First-principles data

Within r²SCAN, the Sn_Si defect in cubic RhV6Si (Pm-3, no. 200) (1 of 4 replaced) is found to have an electronic DOS in a window of about ±0.4 eV centered on the Fermi energy of 1.048 states/eV per atom.

The Br_Se defect in tetragonal NiY5Se4 (I4/m, no. 87) (1 of 12 replaced) was studied in rVV10, where its electronic DOS in a window of about ±0.4 eV centered on the Fermi energy equals 0.606 states/eV per atom.

Within HISS, monoclinic AlMoTa2N2 (P2_1/m, no. 11) is found to have an electronic DOS in a window of about ±0.4 eV centered on the Fermi energy of 0.290 states/eV per atom.

CuNb2C MAX phase was studied in r2SCAN+D3(BJ)-ATM, where its electronic DOS in a window of about ±0.4 eV centered on the Fermi energy equals 0.621 states/eV per atom.

Within GGA-PBEsol, tetragonal Cu2Rh5Mn (I4/mmm, no. 139) (remark: doubtful: it relaxed to a cell whose proportions differ from the given one's by over 8%) is found to have an electronic DOS in a window of about ±0.4 eV centered on the Fermi energy of 1.053 states/eV per atom, a near-EF spin polarization of 20.72 % and a maximum spin magnetic moment on a single atom of 2.378 μ_B.

The V_Y⁰ defect (site 1 of 2) in trigonal Ga3ZnY2 (P3m1, no. 156) (24 atoms/cell) was studied in GGA-PBEsol (remark: doubtful: it relaxed to a cell whose proportions differ from the given one's by over 8%), where its electronic DOS in a window of about ±0.4 eV centered on the Fermi energy equals 0.323 states/eV per atom.

Within r2SCAN+rVV10, Ti substituting for Y in YAg2Si2 (I4/mmm) (1 in 5) is found to have an electronic DOS in a window of about ±0.4 eV centered on the Fermi energy of 0.260 states/eV per atom, a near-EF spin polarization of 14.65 % and a maximum spin magnetic moment on a single atom of 1.087 μ_B.

Within optB88-vdW, Y4IrSi7 (Cmcm) (far pair) (remark: doubtful) is found to have an electronic DOS in a window of about ±0.4 eV centered on the Fermi energy of 0.352 states/eV per atom.

Within HSE06+D3(BJ), I substituting for Se (site 1 of 7) in Pt4SSe7 (P3m1) (1 in 21) (remark: doubtful: it relaxed to a cell whose proportions differ from the given one's by over 8%) is found to have an electronic DOS in a window of about ±0.4 eV centered on the Fermi energy of 0.234 states/eV per atom.

tetragonal PbNb8 (I4/mmm, no. 139) was studied in r²SCAN, where its electronic DOS in a window of about ±0.4 eV centered on the Fermi energy equals 1.006 states/eV per atom.

The V_Ir⁰ defect in orthorhombic In6IrSr (Pmma, no. 51) (32 atoms/cell) was studied in vdW-DF3-opt2, where its electronic DOS in a window of about ±0.4 eV centered on the Fermi energy equals 0.399 states/eV per atom.

Within HISS, Ti2Ta5 (I4/mmm) is found to have an electronic DOS in a window of about ±0.4 eV centered on the Fermi energy of 1.174 states/eV per atom.

Nb3ON2 (P4/mmm) was studied in TPSS, where its electronic DOS in a window of about ±0.4 eV centered on the Fermi energy equals 0.459 states/eV per atom.

monoclinic TaZr7C4N4 (Pm, no. 6) was studied in r²SCAN, where its electronic DOS in a window of about ±0.4 eV centered on the Fermi energy equals 0.291 states/eV per atom.

Within GAM, the Ta_Zr defect (site 3 of 3) in orthorhombic In6Zr5Hf (Immm, no. 71) (1 of 15 replaced) is found to have an electronic DOS in a window of about ±0.4 eV centered on the Fermi energy of 0.725 states/eV per atom.

Within AM05, cubic AuSb (Fm-3m, no. 225) is found to have an electronic DOS in a window of about ±0.4 eV centered on the Fermi energy of 0.486 states/eV per atom.

Within GGA-PBEsol, the As_Se defect (next to 1 Mo and 2 Ti) in a sheet of MoTiSe4 (dopant: As, 12.5%) is found to have an electronic DOS in a window of about ±0.4 eV centered on the Fermi energy of 0.700 states/eV per atom.

Within HSE, monoclinic TiSiGe (Pm, no. 6) (remark: doubtful: the average over energy may be far from the value at the Fermi level itself, and can even change the other way) is found to have an electronic DOS in a window of about ±0.4 eV centered on the Fermi energy of 0.222 states/eV per atom.

Within BEEF-vdW, V substituting for Nb (site 1 of 2) in monoclinic Nb6C5 (C2/m) (1 in 18) is found to have an electronic DOS in a window of about ±0.4 eV centered on the Fermi energy of 0.374 states/eV per atom.

Within HSE03, Sc14Hf14Ir19Pd2 (P1) (far pair) is found to have an electronic DOS in a window of about ±0.4 eV centered on the Fermi energy of 0.285 states/eV per atom.

Al substituting for As in Zr3CAs (Cmcm) (1 in 6) was studied in r²SCAN, where its electronic DOS in a window of about ±0.4 eV centered on the Fermi energy equals 0.474 states/eV per atom.

Within r²SCAN, the Te_i⁰ defect in rhombohedral La8GeTe4S3 (R-3m, no. 166) (32 atoms/cell) is found to have an electronic DOS in a window of about ±0.4 eV centered on the Fermi energy of 0.410 states/eV per atom.

Within HSEsol, Nb substituting for Zr in Zr4RhGe (I422) (1 in 16) is found to have an electronic DOS in a window of about ±0.4 eV centered on the Fermi energy of 0.757 states/eV per atom.

The Pt_Y defect in cubic yttrium hexaboride (Pm-3m, no. 221) (1 of 4 replaced) was studied in r²SCAN, where its electronic DOS in a window of about ±0.4 eV centered on the Fermi energy equals 0.099 states/eV per atom.

Within MS-B86bl, Mn5Ir (P-62m) is found to have an electronic DOS in a window of about ±0.4 eV centered on the Fermi energy of 1.190 states/eV per atom.

The V_Te⁰ defect (site 3 of 4) in rhombohedral Sn3AuTe4 (R3m, no. 160) (32 atoms/cell) was studied in r²SCAN, where its electronic DOS in a window of about ±0.4 eV centered on the Fermi energy equals 0.285 states/eV per atom.

tetragonal InZnAu4Sr (I-4m2, no. 119) was studied in r²SCAN, where its electronic DOS in a window of about ±0.4 eV centered on the Fermi energy equals 0.311 states/eV per atom.

The Sn_Zr⁰ defect in monoclinic MoZr2SnS8 (C2/m, no. 12) (24 atoms/cell) was studied in LDA, where its electronic DOS in a window of about ±0.4 eV centered on the Fermi energy equals 0.388 states/eV per atom.

Within OFR2, monoclinic Mo2TaSe4S2 (Cm, no. 8) is found to have an electronic DOS in a window of about ±0.4 eV centered on the Fermi energy of 0.356 states/eV per atom.

WMo3S2Te6 (Pm) was studied in r2SCAN+D3(BJ), where its electronic DOS in a window of about ±0.4 eV centered on the Fermi energy equals 0.302 states/eV per atom.

Within MS1, a neutral Nb interstitial in Ca6NbO8 (I4/mmm) (30-atom cell) is found to have an electronic DOS in a window of about ±0.4 eV centered on the Fermi energy of 0.308 states/eV per atom.

Within LDA, orthorhombic Bi3IrO7 (Cmcm, no. 63) is found to have an electronic DOS in a window of about ±0.4 eV centered on the Fermi energy of 0.348 states/eV per atom.